[RPBE//rev-vdW-DF2] reaction Al(C2H5)(EtCp)* → Al(C2H5)* + (EtCp)* on Al-terminated NiAl(100) (remark: an adsorbate's ring lies on the surface, and has nearly left its metal; no saddle, as the path falls straight to the products; the top lies below the separated reactants or products): energy of the proposed path's top above the adsorbed reactant = -0.02 eV